{"formula": "Hf3P", "sg": "Cmcm", "case": "(023) surface", "xc": "r²SCAN", "γ_surf [J/m²]": 2.05}
{"formula": "bilayer with MoxW1−xSe2 (x = 0.5) on top of PtS2", "xc": "r²SCAN+rVV10 with HSE06 band edges", "conduction band offset ΔEc (positive if lower in PtS2) [eV]": 0.520}
{"formula": "monoclinic Al5Ni3Ta3Hf", "sg": "Cm", "xc": "r²SCAN", "E_f [eV per atom]": -0.53}
{"formula": "Re in contact with ZnS (001)", "xc": "r²SCAN with HSE06 band edges", "remark": "this method failed a lab check: a barrier's change between two contacts on one III–V crystal; this method failed a lab check: a barrier's change between two nitrides or other such compounds on Si or Ge", "electron Schottky barrier [eV]": 1.53, "hole Schottky barrier [eV]": 1.83}
{"formula": "ZrSi (001) (Cmcm) on top of MnPt (110) (P4/mmm)", "xc": "r²SCAN+rVV10", "ideal work of separation [J/m²]": 3.25, "shortest interatomic distance across the interface [Å]": 2.35, "contact potential Vc [eV]": -0.880}
{"formula": "TiIr3 (111) (Pm-3m) on top of SrSb2O6 (11-20) (P-31m)", "xc": "r²SCAN+rVV10", "remark": "this method failed a lab check: work of separation", "ideal work of separation [J/m²]": 2.70}
{"formula": "HfSi3 on top of amorphous ZrO2", "xc": "r²SCAN", "remark": "a learned potential made the glass; this method failed a lab check: effective work function on HfO₂", "effective work function of the metal on the dielectric [eV]": 3.92}
{"formula": "In2Se3-oct on BiOI", "xc": "r²SCAN+rVV10 with HSE06 band edges", "conduction band offset ΔEc (positive if lower in BiOI) [eV]": -0.580}
{"formula": "AlP (110) (F-43m)/Nb2O5 (100) (C2/c)", "xc": "r²SCAN+rVV10 with HSE06 band edges", "valence band offset ΔEv (positive if lower in Nb2O5) [eV]": 2.30, "conduction band offset ΔEc (positive if lower in Nb2O5) [eV]": 0.457}
{"formula": "GeO2 (100) (P4_2/mnm) covered by NiAl (110) (Pm-3m), lattice match 2", "xc": "r²SCAN+rVV10 with HSE06 band edges", "remark": "this method failed a lab check: a barrier's change between two metals on one substrate", "electron Schottky barrier [eV]": 0.0861, "hole Schottky barrier [eV]": 3.66}
{"formula": "P42/mnm SnO2(101) on C2/m AlNbO4(20-1)", "xc": "r²SCAN+rVV10 with HSE06 band edges", "valence band offset ΔEv (positive if lower in AlNbO4) [eV]": -0.811, "conduction band offset ΔEc (positive if lower in AlNbO4) [eV]": -3.07}
{"formula": "CaWO4 (001) (I4_1/a)/AgTcO4 (001) (I4_1/a)", "xc": "r²SCAN+rVV10 with HSE06 band edges", "valence band offset ΔEv (positive if lower in AgTcO4) [eV]": -0.687, "conduction band offset ΔEc (positive if lower in AgTcO4) [eV]": 2.38}